Task: estimate the rVV10 result for a neutral B interstitial in ScHf6N8 (Fm-3m) (60-atom cell) (remark: doubtful).
Answer: density of states within about 0.4 eV of the Fermi level 0.184 states/eV per atom

Q: What does PBEsol+SOC give for VCr₂Pt₈ (No. 71)?
A: The density of states within about 0.4 eV of the Fermi level is 0.884 states/eV per atom, the largest spin moment on one atom is 2.501 μB and the largest orbital moment on one atom, in size is 0.045 μB.

Q: What does r2SCAN give for a neutral Au vacancy in Ta2Co3Au2 (R-3m) (28-atom cell) (remark: doubtful: the cells may be in different spin or electronic states, so their differences needn't come from the stated change)?
A: The density of states within about 0.4 eV of the Fermi level is 0.538 states/eV per atom.

Q: What does LDA give for TiNbCSn (P-6m2)?
A: The density of states within about 0.4 eV of the Fermi level is 0.545 states/eV per atom.

Task: estimate the HSE06 result for V₅Se₃S (No. 8).
Answer: density of states within about 0.4 eV of the Fermi level 0.455 states/eV per atom

Q: What does optB88-vdW give for I substituting for Te in TaSiTe (P4/nmm) (1 in 8)?
A: The density of states within about 0.4 eV of the Fermi level is 0.471 states/eV per atom.

Q: What does HSE12s give for La₂Rh₃AuGa₄ (No. 115)?
A: The density of states within about 0.4 eV of the Fermi level is 0.620 states/eV per atom.

Task: estimate the OFR2 result for a gold-for-ruthenium substitution in B2 TiRu (No. 221) (substitution level 1/16).
Answer: density of states within about 0.4 eV of the Fermi level 0.432 states/eV per atom